First-principles data

polar o-phase (Pca21) Hf0.5Zr0.5O2 (011) film with 8 layers of metal ions and vacuum on both sides, [001] polar axis, Hf and Zr on alternating atomic planes, adsorption of 4 H2O per face plus transfer of 1 H⁺ from the positive to the negative face in each 37 Å² cell by r²SCAN+rVV10 (remark: not checked against measurements) → average bond distance in metal layer 7 counting from the positively polarised surface 2.140 Å, average bond distance in metal layer 8 counting from the positively polarised surface 2.117 Å